Simulation summary

TiNbMo2Al12 (I4/mmm), neutral Mo-on-Al antisite (next to 8 Al, 2 Nb and 2 Ti), 32-atom cell; PBEsol; mean density of states in a window of roughly ±0.4 eV centred on E_F: 0.436 states/eV per atom
HfTaPd6 (P63/mmc), neutral vacant hafnium site, 48-atom supercell; HSE06; mean density of states in a window of roughly ±0.4 eV centred on E_F: 0.239 states/eV per atom
YRhPt (Imma), neutral platinum-on-yttrium antisite, 36-atom supercell; r2SCAN+SOC; mean density of states in a window of roughly ±0.4 eV centred on E_F: 0.679 states/eV per atom
Ti2ZnN (P63/mmc); PBEsol+U; mean density of states in a window of roughly ±0.4 eV centred on E_F: 0.579 states/eV per atom
CrMoF6 (R-3), neutral Mo vacancy, 32-atom cell; PBEsol; mean density of states in a window of roughly ±0.4 eV centred on E_F: 0.473 states/eV per atom; near-E_F spin polarization: 99.94 %; net μ_spin per cell: 18 Bohr magnetons; max. atomic spin moment m_s: 2.665 Bohr magnetons
Au3Al2 (Pnma), indium substitutional on gold (next to 6 Al and 4 Au), 1 in every 24 substituted; r2SCAN+SOC; mean density of states in a window of roughly ±0.4 eV centred on E_F: 0.214 states/eV per atom
Ti3W5 (C2/m); PBEsol; mean density of states in a window of roughly ±0.4 eV centred on E_F: 0.966 states/eV per atom
Ca3PdZn8 (C2/m); EV93; mean density of states in a window of roughly ±0.4 eV centred on E_F: 0.418 states/eV per atom
Mg6RhIn2 (P31m); r2SCAN+SOC (remark: doubtful); mean density of states in a window of roughly ±0.4 eV centred on E_F: 0.353 states/eV per atom
Ba2Ga3Si (Fmmm), arsenic substitutional on silicon, 1 in every 4 substituted; PBEsol; mean density of states in a window of roughly ±0.4 eV centred on E_F: 0.482 states/eV per atom
Ag5In (R32); r2SCAN; mean density of states in a window of roughly ±0.4 eV centred on E_F: 0.252 states/eV per atom
W2V2S7Se (Cm); LDA; mean density of states in a window of roughly ±0.4 eV centred on E_F: 0.397 states/eV per atom; near-E_F spin polarization: -5.46 %; max. atomic spin moment m_s: 0.373 Bohr magnetons